RPBE on r²SCAN geometries gives substitutional Ta solute on the Ru site at a coherent (10-11) twin boundary in ruthenium (Ru) (space group P63/mmc, No. 194) (remark: not checked against measurements; the reference site may not be converged) a segregation energy (on the tighter site in the fault plane, negative if bound) of 0.193 eV and a segregation energy (on the lowest site near the fault, negative if bound) of -0.344 eV.

PBEsol on r²SCAN geometries gives substitutional Si solute on the C site at a coherent (111) twin boundary in silicon carbide (SiC) (space group F-43m, No. 216) (rotation twin, q = 0) (remark: not checked against measurements) a segregation energy (on the site nearest the fault plane, negative if bound) of -0.007 eV and a segregation energy (on the lowest site near the fault, negative if bound) of -0.029 eV.

RPBE on r²SCAN geometries gives Au_Cu at the unstable stacking fault along the 1/2[1-10] slip path on (110) in copper (Cu) (space group Fm-3m, No. 225) (remark: not checked against measurements) a segregation energy (on the site nearest the fault plane, negative if bound) of 0.004 eV and a segregation energy (on the lowest site near the fault, negative if bound) of -0.021 eV.

HSE06 on r²SCAN geometries gives Sc_Al at the (0001) I2 stacking fault in aluminum nitride (AlN) (space group P63mc, No. 186) (defect charge of 0) (remark: not checked against measurements) a segregation energy (on the site nearest the fault plane, negative if bound) of 0.068 eV and a segregation energy (on the lowest site near the fault, negative if bound) of -0.021 eV.

PBEsol on rescaled r²SCAN geometries (VASP) predicts that C on Ge's site at the extrinsic stacking fault on (111) in Ge (space group Fd-3m) (charge 0) (remark: not checked against measurements) has a segregation energy (on the site nearest the fault plane, negative if bound) of -0.003 eV and a segregation energy (on the lowest site near the fault, negative if bound) of -0.011 eV.